Relaxed structures from a DFT study of the step O-H* + O-HfCl3* → (O)2HfCl2* + HCl (earlier: HfCl4 binds at O-H and loses Cl as HCl; one surface proton had also moved) on hydroxylated monoclinic HfO2(001), with 7.6 bridging OH per nm²

They can include metastable forms, forms that only their symmetry keeps from distorting, and reference structures, such as a clean host or a free molecule. Many lattices were held, and may come from another functional. Learned potentials proposed many of the starting structures, and made any amorphous part.

A slab (3 Cl, 15 H, 33 Hf and 72 O atoms), relaxed in r2SCAN+rVV10 with the first 36 atoms held:
123
Lattice="10.179 0 0 0 10.3684 0 0 0 24" pbc="T T F"
H 3.292 1.962 4.75
H 8.381 1.962 4.751
H 3.289 7.146 4.75
H 8.379 7.145 4.75
O 3.831 1.323 5.223
O 8.92 1.323 5.223
O 3.829 6.508 5.222
O 8.919 6.507 5.222
H 0.565 0.193 5.391
H 5.654 0.192 5.391
H 0.564 5.377 5.39
H 5.653 5.374 5.393
O 4.339 3.886 5.525
O 9.429 3.885 5.525
O 4.34 9.069 5.524
O 9.429 9.069 5.524
O 1.188 0.791 5.85
O 6.277 0.791 5.849
O 1.187 5.975 5.849
O 6.276 5.973 5.85
Hf 2.993 4.966 6.441
Hf 8.083 4.966 6.441
Hf 2.994 10.15 6.441
Hf 8.083 10.15 6.441
Hf 5.069 2.405 6.675
Hf 10.159 2.406 6.675
Hf 5.069 7.59 6.674
Hf 10.158 7.59 6.674
O 1.733 3.438 6.968
O 6.823 3.437 6.968
O 1.733 8.621 6.968
O 6.823 8.621 6.968
O 3.591 1.225 7.779
O 8.681 1.225 7.779
O 3.591 6.409 7.778
O 8.681 6.409 7.778
O 4.035 3.885 8.052
O 9.123 3.885 8.052
O 4.033 9.071 8.061
O 9.124 9.072 8.063
O 0.811 1.646 8.587
O 5.901 1.643 8.578
O 0.812 6.835 8.575
O 5.904 6.831 8.577
Hf 2.466 2.772 8.946
Hf 7.552 2.771 8.94
Hf 2.457 7.964 8.947
Hf 7.553 7.957 8.95
Hf 4.699 0.216 9.405
Hf 9.793 0.213 9.41
Hf 4.696 5.401 9.393
Hf 9.786 5.402 9.392
O 1.301 4.265 9.674
O 6.382 4.258 9.682
O 6.39 9.448 9.691
O 1.305 9.455 9.7
O 8.218 1.33 10.349
O 3.125 6.516 10.336
O 8.218 6.511 10.339
O 3.127 1.328 10.36
O 3.623 3.836 10.605
O 8.703 3.843 10.601
O 3.618 9.029 10.63
O 8.711 9.027 10.634
O 0.358 0.896 11.294
O 5.454 0.899 11.272
O 0.363 6.083 11.252
O 5.439 6.083 11.266
Hf 2.064 4.963 11.542
Hf 7.135 4.952 11.55
Hf 2.067 10.141 11.591
Hf 7.141 10.125 11.571
Hf 4.275 2.387 12.016
Hf 9.345 2.398 11.99
Hf 4.265 7.576 12.01
Hf 9.389 7.564 12.019
O 0.843 3.514 12.342
O 0.892 8.671 12.35
O 5.959 8.667 12.347
O 5.948 3.494 12.37
O 7.797 1.267 12.927
O 7.791 6.449 12.897
O 2.717 6.461 12.901
O 2.717 1.294 12.962
O 3.155 3.96 13.143
O 8.246 3.936 13.156
O 8.267 9.099 13.211
O 3.203 9.156 13.22
O 5.016 1.729 13.97
O 10.055 1.782 13.967
O 5.001 6.903 13.97
O 10.107 6.892 13.955
Hf 6.766 2.741 14.242
Hf 1.629 2.799 14.203
Hf 6.705 7.942 14.258
Hf 1.647 8.007 14.322
Hf 8.981 0.143 14.494
Hf 3.728 5.4 14.519
Hf 8.832 5.401 14.509
Hf 3.822 0.183 14.622
O 5.586 4.391 15.016
O 0.448 9.529 14.973
O 5.612 9.556 15.03
O 0.48 4.416 15.051
H 1.117 5.077 15.418
H 1.467 0.449 15.52
O 2.126 1.19 15.458
O 7.489 1.181 15.51
H 6.185 4.952 15.544
O 2.361 6.442 15.45
O 7.555 6.546 15.452
O 2.964 3.701 15.585
O 8.01 3.783 15.66
O 2.947 9.026 15.76
O 8.022 9.058 15.857
H 8.47 8.313 16.282
H 8.371 3.299 16.407
H 3.412 8.492 16.415
H 3.16 3.335 16.452
Hf 6.54 10.24 16.811
Cl 4.601 1.308 17.08
Cl 5.612 8.246 17.826
Cl 7.933 0.555 18.61

A slab (3 Cl, 15 H, 33 Hf and 72 O atoms), relaxed in rev-vdW-DF2 with the first 36 atoms held:
123
Lattice="10.179 0 0 0 10.3684 0 0 0 24" pbc="T T F"
H 3.292 1.962 4.75
H 8.381 1.962 4.751
H 3.289 7.146 4.75
H 8.379 7.145 4.75
O 3.831 1.323 5.223
O 8.92 1.323 5.223
O 3.829 6.508 5.222
O 8.919 6.507 5.222
H 0.565 0.193 5.391
H 5.654 0.192 5.391
H 0.564 5.377 5.39
H 5.653 5.374 5.393
O 4.339 3.886 5.525
O 9.429 3.885 5.525
O 4.34 9.069 5.524
O 9.429 9.069 5.524
O 1.188 0.791 5.85
O 6.277 0.791 5.849
O 1.187 5.975 5.849
O 6.276 5.973 5.85
Hf 2.993 4.966 6.441
Hf 8.083 4.966 6.441
Hf 2.994 10.15 6.441
Hf 8.083 10.15 6.441
Hf 5.069 2.405 6.675
Hf 10.159 2.406 6.675
Hf 5.069 7.59 6.674
Hf 10.158 7.59 6.674
O 1.733 3.438 6.968
O 6.823 3.437 6.968
O 1.733 8.621 6.968
O 6.823 8.621 6.968
O 3.591 1.225 7.779
O 8.681 1.225 7.779
O 3.591 6.409 7.778
O 8.681 6.409 7.778
O 4.041 3.885 8.067
O 9.129 3.885 8.066
O 4.039 9.072 8.076
O 9.13 9.072 8.078
O 0.816 1.64 8.598
O 5.906 1.637 8.591
O 0.817 6.829 8.586
O 5.909 6.825 8.589
Hf 2.469 2.773 8.966
Hf 7.555 2.772 8.96
Hf 2.46 7.966 8.967
Hf 7.556 7.959 8.97
Hf 4.699 0.219 9.428
Hf 9.794 0.215 9.432
Hf 4.697 5.403 9.416
Hf 9.787 5.404 9.414
O 1.3 4.257 9.708
O 6.38 4.25 9.717
O 1.305 9.448 9.735
O 6.39 9.442 9.725
O 3.124 1.329 10.388
O 8.215 1.33 10.378
O 3.122 6.517 10.365
O 8.215 6.512 10.368
O 3.631 3.835 10.642
O 8.71 3.843 10.638
O 3.627 9.029 10.668
O 8.72 9.026 10.672
O 0.365 0.904 11.326
O 5.46 0.907 11.305
O 0.37 6.091 11.283
O 5.445 6.09 11.298
Hf 7.139 4.95 11.595
Hf 2.068 4.96 11.586
Hf 2.072 10.141 11.636
Hf 7.146 10.124 11.615
Hf 9.346 2.395 12.038
Hf 4.277 2.385 12.065
Hf 4.267 7.574 12.056
Hf 9.391 7.562 12.066
O 0.84 3.524 12.403
O 5.945 3.506 12.435
O 0.891 8.681 12.411
O 5.958 8.677 12.408
O 2.715 1.293 13.017
O 7.792 1.266 12.983
O 7.791 6.449 12.952
O 2.715 6.46 12.956
O 8.253 3.936 13.216
O 3.163 3.958 13.2
O 8.276 9.098 13.272
O 3.212 9.155 13.283
O 5.021 1.725 14.036
O 10.058 1.776 14.025
O 5.007 6.899 14.027
O 10.115 6.888 14.012
Hf 6.771 2.743 14.316
Hf 1.633 2.799 14.274
Hf 6.71 7.947 14.327
Hf 1.654 8.005 14.391
Hf 8.981 0.141 14.567
Hf 3.737 5.393 14.585
Hf 8.841 5.398 14.577
Hf 3.827 0.18 14.696
O 0.492 4.418 15.14
O 5.599 4.395 15.11
O 0.453 9.524 15.063
O 5.617 9.549 15.121
O 2.125 1.184 15.534
H 1.14 5.093 15.501
O 2.36 6.43 15.526
O 7.555 6.542 15.529
H 1.457 0.432 15.597
O 7.492 1.182 15.591
H 6.209 4.972 15.631
O 2.985 3.688 15.657
O 8.029 3.778 15.743
O 2.96 9.014 15.841
O 8.032 9.053 15.947
H 8.484 8.295 16.369
H 3.201 3.31 16.526
H 8.405 3.283 16.488
H 3.422 8.48 16.514
Hf 6.548 10.238 16.918
Cl 4.603 1.307 17.177
Cl 5.609 8.261 17.957
Cl 7.958 0.572 18.703

A slab (3 Cl, 15 H, 33 Hf and 72 O atoms), relaxed in PBEsol with the first 36 atoms held:
123
Lattice="10.179 0 0 0 10.3684 0 0 0 24" pbc="T T F"
H 3.292 1.962 4.75
H 8.381 1.962 4.751
H 3.289 7.146 4.75
H 8.379 7.145 4.75
O 3.831 1.323 5.223
O 8.92 1.323 5.223
O 3.829 6.508 5.222
O 8.919 6.507 5.222
H 0.565 0.193 5.391
H 5.654 0.192 5.391
H 0.564 5.377 5.39
H 5.653 5.374 5.393
O 4.339 3.886 5.525
O 9.429 3.885 5.525
O 4.34 9.069 5.524
O 9.429 9.069 5.524
O 1.188 0.791 5.85
O 6.277 0.791 5.849
O 1.187 5.975 5.849
O 6.276 5.973 5.85
Hf 2.993 4.966 6.441
Hf 8.083 4.966 6.441
Hf 2.994 10.15 6.441
Hf 8.083 10.15 6.441
Hf 5.069 2.405 6.675
Hf 10.159 2.406 6.675
Hf 5.069 7.59 6.674
Hf 10.158 7.59 6.674
O 1.733 3.438 6.968
O 6.823 3.437 6.968
O 1.733 8.621 6.968
O 6.823 8.621 6.968
O 3.591 1.225 7.779
O 8.681 1.225 7.779
O 3.591 6.409 7.778
O 8.681 6.409 7.778
O 4.032 3.889 8.048
O 9.12 3.889 8.049
O 4.031 9.076 8.058
O 9.121 9.076 8.061
O 0.805 1.656 8.588
O 5.896 1.651 8.58
O 0.805 6.845 8.578
O 5.899 6.839 8.578
Hf 2.462 2.782 8.943
Hf 7.549 2.78 8.939
Hf 2.454 7.975 8.945
Hf 7.549 7.967 8.949
Hf 4.69 0.225 9.403
Hf 9.783 0.223 9.409
Hf 4.688 5.409 9.391
Hf 9.777 5.411 9.391
O 1.292 4.273 9.668
O 6.372 4.263 9.679
O 1.296 9.463 9.693
O 6.381 9.454 9.689
O 3.115 6.518 10.335
O 8.207 6.516 10.34
O 3.118 1.331 10.356
O 8.205 1.332 10.352
O 3.61 3.835 10.598
O 8.69 3.842 10.597
O 3.606 9.026 10.621
O 8.697 9.028 10.63
O 0.343 0.892 11.293
O 5.44 0.896 11.275
O 0.346 6.078 11.257
O 5.426 6.079 11.265
Hf 7.123 4.948 11.547
Hf 2.049 4.956 11.537
Hf 2.054 10.138 11.583
Hf 7.128 10.121 11.569
Hf 4.255 2.383 12.013
Hf 9.327 2.391 11.992
Hf 4.241 7.565 12.004
Hf 9.368 7.563 12.016
O 0.828 3.502 12.33
O 0.874 8.667 12.34
O 5.94 8.658 12.339
O 5.932 3.493 12.369
O 7.772 1.266 12.934
O 7.77 6.45 12.897
O 2.695 6.459 12.897
O 2.702 1.292 12.951
O 3.132 3.961 13.134
O 8.228 3.942 13.153
O 8.244 9.104 13.211
O 3.18 9.154 13.205
O 4.988 1.747 13.978
O 10.024 1.791 13.968
O 4.977 6.895 13.97
O 10.076 6.921 13.954
Hf 1.6 2.812 14.21
Hf 6.744 2.752 14.238
Hf 6.669 7.957 14.249
Hf 1.625 8.017 14.31
Hf 8.943 0.153 14.5
Hf 3.692 5.393 14.517
Hf 8.818 5.415 14.499
Hf 3.783 0.193 14.605
O 5.552 4.391 15.033
O 0.483 4.458 15.014
O 0.439 9.564 14.963
O 5.575 9.561 15.01
H 1.405 0.412 15.431
O 2.085 1.179 15.426
H 1.134 5.154 15.361
O 2.298 6.426 15.433
O 7.455 1.192 15.523
H 6.18 4.988 15.511
O 7.548 6.573 15.458
O 2.927 3.716 15.61
O 8.002 3.795 15.635
O 2.927 9.015 15.735
O 7.989 9.07 15.87
H 8.348 8.228 16.231
H 3.385 3.174 16.28
H 3.414 8.507 16.414
H 8.245 3.386 16.481
Hf 6.492 10.241 16.801
Cl 4.523 1.286 17.058
Cl 5.531 8.261 17.799
Cl 7.761 0.577 18.668

A slab (2 Cl, 14 H, 33 Hf and 72 O atoms), relaxed in r2SCAN+rVV10 with the first 36 atoms held:
121
Lattice="10.179 0 0 0 10.3684 0 0 0 24" pbc="T T F"
H 3.292 1.962 4.75
H 8.381 1.962 4.751
H 3.289 7.146 4.75
H 8.379 7.145 4.75
O 3.831 1.323 5.223
O 8.92 1.324 5.223
O 3.829 6.508 5.222
O 8.919 6.507 5.222
H 0.565 0.193 5.391
H 5.654 0.192 5.391
H 0.564 5.377 5.39
H 5.653 5.374 5.393
O 4.339 3.886 5.525
O 9.429 3.885 5.525
O 4.34 9.07 5.524
O 9.429 9.07 5.524
O 1.188 0.791 5.85
O 6.277 0.791 5.849
O 1.187 5.975 5.849
O 6.276 5.973 5.85
Hf 2.993 4.966 6.441
Hf 8.083 4.966 6.441
Hf 2.994 10.15 6.441
Hf 8.083 10.15 6.441
Hf 5.069 2.406 6.675
Hf 10.158 2.406 6.674
Hf 5.069 7.59 6.674
Hf 10.158 7.59 6.674
O 1.733 3.438 6.968
O 6.823 3.437 6.968
O 1.733 8.621 6.968
O 6.823 8.621 6.968
O 3.591 1.225 7.779
O 8.681 1.225 7.779
O 3.592 6.409 7.778
O 8.681 6.409 7.778
O 4.036 3.886 8.051
O 9.121 3.883 8.052
O 4.033 9.071 8.062
O 9.126 9.075 8.054
O 5.904 1.635 8.573
O 0.808 1.655 8.593
O 0.807 6.843 8.582
O 5.908 6.823 8.569
Hf 2.469 2.771 8.945
Hf 7.55 2.769 8.941
Hf 7.555 7.957 8.941
Hf 2.458 7.966 8.952
Hf 4.693 0.218 9.408
Hf 9.795 0.212 9.408
Hf 4.695 5.405 9.392
Hf 9.789 5.394 9.389
O 6.374 4.25 9.691
O 1.311 4.269 9.664
O 6.374 9.433 9.698
O 1.317 9.473 9.688
O 3.126 6.513 10.335
O 8.217 6.506 10.332
O 3.12 1.327 10.371
O 8.217 1.328 10.354
O 3.63 3.828 10.606
O 8.697 3.838 10.603
O 3.621 9.033 10.638
O 8.708 9.019 10.594
O 0.341 0.875 11.317
O 5.461 0.923 11.257
O 0.355 6.055 11.253
O 5.452 6.109 11.254
Hf 2.069 4.962 11.534
Hf 7.133 4.958 11.544
Hf 2.067 10.139 11.596
Hf 7.142 10.133 11.554
Hf 4.269 2.379 12.027
Hf 9.339 2.395 12.007
Hf 4.279 7.586 12.031
Hf 9.39 7.563 11.985
O 0.841 3.506 12.328
O 0.922 8.62 12.291
O 5.925 3.515 12.395
O 5.934 8.732 12.4
O 2.715 6.463 12.895
O 7.791 6.468 12.885
O 2.713 1.296 12.983
O 7.769 1.265 12.951
O 3.148 3.96 13.136
O 8.298 9.098 13.119
O 8.235 3.956 13.153
O 3.196 9.161 13.239
O 5.046 1.67 13.995
O 10.017 1.83 13.987
O 5.009 6.898 13.958
O 10.084 6.916 13.954
Hf 1.602 2.817 14.203
Hf 6.756 2.79 14.246
Hf 1.638 7.992 14.288
Hf 6.759 7.951 14.262
Hf 8.968 0.098 14.464
Hf 3.735 5.401 14.505
Hf 8.811 5.427 14.511
Hf 3.753 0.195 14.664
O 0.49 9.592 14.842
O 5.58 4.399 15.037
O 0.47 4.437 15.054
O 5.448 9.404 15.196
H 1.106 5.085 15.439
O 2.39 6.459 15.447
O 7.426 6.462 15.424
H 1.411 0.464 15.458
O 2.08 1.208 15.47
H 6.197 5.038 15.461
O 7.566 1.308 15.595
O 2.958 3.706 15.584
O 8.013 3.828 15.681
O 7.932 9.114 15.663
O 2.822 9.039 15.798
H 8.57 3.223 16.176
H 3.323 8.391 16.299
H 3.253 3.269 16.388
Hf 6.62 10.26 16.59
Cl 4.582 1.249 17.079
Cl 7.107 9.701 18.829

A slab (2 Cl, 14 H, 33 Hf and 72 O atoms), relaxed in rev-vdW-DF2 with the first 36 atoms held:
121
Lattice="10.179 0 0 0 10.3684 0 0 0 24" pbc="T T F"
H 3.292 1.962 4.75
H 8.381 1.962 4.751
H 3.289 7.146 4.75
H 8.379 7.145 4.75
O 3.831 1.323 5.223
O 8.92 1.324 5.223
O 3.829 6.508 5.222
O 8.919 6.507 5.222
H 0.565 0.193 5.391
H 5.654 0.192 5.391
H 0.564 5.377 5.39
H 5.653 5.374 5.393
O 4.339 3.886 5.525
O 9.429 3.885 5.525
O 4.34 9.07 5.524
O 9.429 9.07 5.524
O 1.188 0.791 5.85
O 6.277 0.791 5.849
O 1.187 5.975 5.849
O 6.276 5.973 5.85
Hf 2.993 4.966 6.441
Hf 8.083 4.966 6.441
Hf 2.994 10.15 6.441
Hf 8.083 10.15 6.441
Hf 5.069 2.406 6.675
Hf 10.158 2.406 6.674
Hf 5.069 7.59 6.674
Hf 10.158 7.59 6.674
O 1.733 3.438 6.968
O 6.823 3.437 6.968
O 1.733 8.621 6.968
O 6.823 8.621 6.968
O 3.591 1.225 7.779
O 8.681 1.225 7.779
O 3.592 6.409 7.778
O 8.681 6.409 7.778
O 4.043 3.886 8.066
O 9.127 3.883 8.067
O 4.039 9.071 8.078
O 9.133 9.075 8.069
O 0.814 1.648 8.604
O 5.909 1.629 8.587
O 0.812 6.835 8.594
O 5.914 6.817 8.582
Hf 2.473 2.771 8.966
Hf 7.553 2.77 8.963
Hf 2.461 7.966 8.972
Hf 7.558 7.958 8.962
Hf 4.694 0.22 9.431
Hf 9.797 0.214 9.431
Hf 4.697 5.407 9.415
Hf 9.79 5.396 9.412
O 6.374 4.242 9.727
O 1.31 4.26 9.699
O 6.375 9.427 9.733
O 1.317 9.464 9.725
O 3.118 1.328 10.399
O 8.215 1.328 10.383
O 3.124 6.514 10.364
O 8.215 6.506 10.361
O 3.64 3.828 10.644
O 8.706 3.839 10.642
O 8.717 9.019 10.634
O 3.63 9.034 10.678
O 0.35 0.885 11.348
O 5.468 0.93 11.292
O 0.364 6.064 11.285
O 5.458 6.115 11.288
Hf 2.075 4.96 11.579
Hf 7.137 4.956 11.591
Hf 2.074 10.139 11.643
Hf 7.148 10.132 11.6
Hf 9.394 7.562 12.032
Hf 4.274 2.379 12.076
Hf 9.343 2.393 12.055
Hf 4.282 7.585 12.078
O 0.842 3.518 12.391
O 0.922 8.634 12.357
O 5.926 3.525 12.46
O 5.936 8.739 12.459
O 7.793 6.467 12.94
O 2.715 1.296 13.039
O 7.768 1.266 13.007
O 2.715 6.463 12.951
O 3.158 3.958 13.193
O 8.245 3.956 13.215
O 8.307 9.099 13.181
O 3.207 9.16 13.304
O 10.024 1.825 14.046
O 5.018 6.894 14.015
O 10.093 6.913 14.012
O 5.055 1.666 14.063
Hf 1.609 2.818 14.276
Hf 6.764 2.793 14.322
Hf 6.766 7.952 14.329
Hf 1.647 7.992 14.36
Hf 8.971 0.096 14.537
Hf 3.749 5.393 14.572
Hf 8.825 5.421 14.581
Hf 3.761 0.194 14.74
O 0.497 9.587 14.939
O 0.491 4.442 15.142
O 5.598 4.406 15.127
O 5.456 9.395 15.283
H 1.404 0.446 15.536
O 2.082 1.202 15.548
H 1.137 5.107 15.518
H 6.227 5.067 15.534
O 2.391 6.447 15.525
O 7.424 6.451 15.498
O 7.576 1.304 15.677
O 2.985 3.691 15.656
O 7.948 9.101 15.747
O 8.038 3.82 15.763
O 2.837 9.029 15.884
H 8.594 3.211 16.275
H 3.335 8.373 16.398
H 3.297 3.245 16.463
Hf 6.633 10.249 16.686
Cl 4.593 1.251 17.172
Cl 7.104 9.673 18.933

A slab (2 Cl, 14 H, 33 Hf and 72 O atoms), relaxed in PBEsol with the first 36 atoms held:
121
Lattice="10.179 0 0 0 10.3684 0 0 0 24" pbc="T T F"
H 3.292 1.962 4.75
H 8.381 1.962 4.751
H 3.289 7.146 4.75
H 8.379 7.145 4.75
O 3.831 1.323 5.223
O 8.92 1.324 5.223
O 3.829 6.508 5.222
O 8.919 6.507 5.222
H 0.565 0.193 5.391
H 5.654 0.192 5.391
H 0.564 5.377 5.39
H 5.653 5.374 5.393
O 4.339 3.886 5.525
O 9.429 3.885 5.525
O 4.34 9.07 5.524
O 9.429 9.07 5.524
O 1.188 0.791 5.85
O 6.277 0.791 5.849
O 1.187 5.975 5.849
O 6.276 5.973 5.85
Hf 2.993 4.966 6.441
Hf 8.083 4.966 6.441
Hf 2.994 10.15 6.441
Hf 8.083 10.15 6.441
Hf 5.069 2.406 6.675
Hf 10.158 2.406 6.674
Hf 5.069 7.59 6.674
Hf 10.158 7.59 6.674
O 1.733 3.438 6.968
O 6.823 3.437 6.968
O 1.733 8.621 6.968
O 6.823 8.621 6.968
O 3.591 1.225 7.779
O 8.681 1.225 7.779
O 3.592 6.409 7.778
O 8.681 6.409 7.778
O 4.034 3.89 8.048
O 9.118 3.887 8.05
O 4.03 9.075 8.059
O 9.123 9.079 8.052
O 5.898 1.645 8.576
O 0.802 1.663 8.594
O 5.902 6.833 8.571
O 0.801 6.851 8.585
Hf 2.465 2.781 8.944
Hf 7.546 2.779 8.941
Hf 7.55 7.968 8.94
Hf 2.454 7.976 8.951
Hf 4.684 0.227 9.406
Hf 9.785 0.222 9.408
Hf 4.685 5.414 9.391
Hf 9.779 5.404 9.388
O 1.3 4.276 9.659
O 6.364 4.258 9.685
O 6.364 9.441 9.695
O 1.304 9.477 9.687
O 3.115 6.517 10.336
O 8.206 6.511 10.332
O 3.11 1.33 10.368
O 8.204 1.331 10.355
O 3.616 3.828 10.6
O 8.683 3.839 10.598
O 3.606 9.032 10.632
O 8.693 9.021 10.593
O 0.327 0.876 11.314
O 5.445 0.919 11.26
O 0.338 6.054 11.258
O 5.436 6.106 11.256
Hf 2.053 4.956 11.531
Hf 7.119 4.956 11.539
Hf 2.053 10.136 11.592
Hf 7.127 10.13 11.553
Hf 4.248 2.375 12.024
Hf 9.32 2.39 12.006
Hf 4.255 7.579 12.028
Hf 9.366 7.561 11.984
O 0.825 3.498 12.32
O 0.898 8.623 12.292
O 5.91 3.511 12.386
O 5.915 8.724 12.395
O 2.689 6.463 12.893
O 7.769 6.47 12.882
O 2.696 1.296 12.975
O 7.747 1.266 12.953
O 3.127 3.962 13.128
O 8.214 3.962 13.146
O 8.273 9.102 13.121
O 3.17 9.162 13.23
O 5.02 1.683 13.999
O 9.987 1.84 13.989
O 4.975 6.907 13.96
O 10.047 6.939 13.962
Hf 1.576 2.826 14.208
Hf 6.726 2.811 14.243
Hf 1.609 8.003 14.28
Hf 6.728 7.958 14.259
Hf 8.927 0.111 14.464
Hf 3.704 5.4 14.501
Hf 8.789 5.429 14.503
Hf 3.716 0.206 14.656
O 0.467 9.618 14.848
O 5.564 4.426 15.025
O 0.465 4.466 15.031
O 5.41 9.403 15.192
H 1.351 0.425 15.378
O 2.039 1.195 15.443
H 1.118 5.149 15.387
H 6.204 5.114 15.391
O 2.334 6.449 15.437
O 7.371 6.443 15.412
O 7.538 1.322 15.598
O 2.936 3.713 15.593
O 7.998 3.834 15.671
O 7.896 9.117 15.665
O 2.79 9.034 15.783
H 8.548 3.201 16.16
H 3.351 3.189 16.303
H 3.298 8.369 16.276
Hf 6.575 10.272 16.576
Cl 4.525 1.251 17.056
Cl 7.003 9.722 18.824
